DFT results

Compound & Symmetry & System & Method & Remark & Result \\
\hline
silanol-terminated SiO₂(101) in the α-cristobalite structure, αOH = 4.9 OH/nm² (single silanols only) & - & reaction O-Hf(NEtMe)3* + N2H4 → O-Hf(NEtMe)2(NHNH2)* + HNEtMe (co-reactant's ligand exchange; following O-H* + Hf(NEtMe)4 → O-Hf(NEtMe)3* + HNEtMe; the grafted Hf is bonded to one O and one OH of the surface), surface cell area 1.63 nm² & transition-state theory on rev-vdW-DF2//r2SCAN+rVV10 & r2SCAN+rVV10 missed its lab check on barriers; a barrierless path may exist; a higher saddle may lie on the way; a lower path may exist & log10 of the rate of crossing the barrier in s⁻¹ (from the gas at 1 Torr, per free site, 200 °C) -1.5; log10 of the rate of crossing the barrier in s⁻¹ (from the gas at 1 Torr, per free site, 300 °C) -1.2; log10 of the rate of crossing the barrier in s⁻¹ (from the gas at 1 Torr, per free site, 400 °C) -1.0; log10 of the rate constant of crossing the barrier in s⁻¹ (from the adsorbed state, 100 °C) -2.6; log10 of the rate constant of crossing the barrier in s⁻¹ (from the adsorbed state, 200 °C) 0.6; log10 of the rate constant of crossing the barrier in s⁻¹ (from the adsorbed state, 300 °C) 2.7 \\
D1a WNi₄ & - & structure optimized with r2SCAN & HSE06 + Boltzmann transport with a constant mean free path & the same calculation in r2SCAN missed its lab check & ordinary weak-field Hall coefficient at 295 K (negative if electron-like) (field along a) 0.726 ×10⁻¹⁰ m³/C; ordinary weak-field Hall coefficient at 295 K (negative if electron-like) (field along c) 0.479 ×10⁻¹⁰ m³/C; ordinary weak-field Hall coefficient at 295 K (negative if electron-like) (averaged over directions) 0.644 ×10⁻¹⁰ m³/C \\
gaseous SiMe3(NEtMe) & - & name: (ethylmethylamino)trimethylsilane & binary-encounter-Bethe (BEB) theory on Hartree-Fock orbitals with an ωB97M-V threshold & not checked against measurements & total electron-impact ionization cross section at 8 eV 0.0171 Å²; total electron-impact ionization cross section at 10 eV 0.406 Å²; total electron-impact ionization cross section at 12 eV 0.836 Å²; total electron-impact ionization cross section at 15 eV 2.41 Å²; total electron-impact ionization cross section at 20 eV 7.41 Å²; total electron-impact ionization cross section at 30 eV 14.8 Å² \\
intermediate in the aqueous cleavage of the Ge-H bond of Ge(SiH3)F2-H (a cluster model of SiGe) by water & - & 3 further explicit waters, in pure water, associative path; at this point: adduct & B3LYP-D4/C-PCM & - & Ge-H distance (bond to the leaving group) 1.534 Å; Ge-O distance (new bond) 1.857 Å; angle between the new bond and the bond to the leaving group 114 degrees \\
surface reaction HCl_ad → Cl_ad + H_ad on Rh(111) in the presence of 6.0 preadsorbed I per nm² & - & 1.01 nm² surface supercell & optB88-vdW//rev-vdW-DF2 & not checked against measurements & reaction energy (each species adsorbed separately) -0.60 eV \\
β-Si₃N₄ & P6₃/m & C_N-C_Si, charge +2, spin 1/2, on the N site with 3 Si at a mean 1.73 Å, about Cs symmetry, nucleus: C with 2 N at 1.36 Å and 1 C at 1.47 Å, part of the defect, 1.47 Å from the atom with the most spin & HSE06 & - & isotropic ¹³C hyperfine coupling a -34.5 MHz; axial ¹³C hyperfine coupling b (A∥ = a + 2b) -1.63 MHz; net spin on the atom (in its Voronoi cell) -0.001 electrons; net s spin on the atom (in its PAW sphere) -0.005 electrons; net p spin on the atom (in its PAW sphere) -0.017 electrons \\
gas-phase reaction GeCl3(StBu) → GeCl3 + StBu & - & - & a collision-limit estimate on CCSD(T)//PBE0-D3(BJ) & not checked against measurements & log10 of an upper bound on the high-pressure rate constant in s⁻¹ (200 °C) -14.3; log10 of an upper bound on the high-pressure rate constant in s⁻¹ (300 °C) -8.4; log10 of an upper bound on the high-pressure rate constant in s⁻¹ (400 °C) -4.2 \\
outward migration of oxygen at the Ir(211) stepped surface & - & oxygen overlayer of 9.6 atoms/nm² (7 per cell), most loosely bound atom migrating from its most stable interstitial site in the top 2.15 Å to its most stable adsorption site, others left adsorbed & BEEF-vdW + harmonic transition-state theory on rescaled rev-vdW-DF2 geometries and vibrations & not checked against measurements; metastable, as a structure with another adatom moved lies lower; rough, as the saddle is mainly a motion of other atoms; the saddle leads to a state with another adatom moved & log10 of the rate constant in s⁻¹ (200 °C) 12.9; log10 of the rate constant in s⁻¹ (300 °C) 13.0; log10 of the rate constant in s⁻¹ (400 °C) 13.0 \\